Simulation summary

Task: estimate the DFT-HSE06 result for Ti₃Pd₂PtGe₂Si (Amm2, no. 38) (remark: doubtful: it includes the strain energy of another functional's geometry).
Answer: Ti₃Pd₃Ge₂Si–Ti₃Pt₃Ge₂Si mixing energy (P-62m endmembers as reference) -3.908 meV atom⁻¹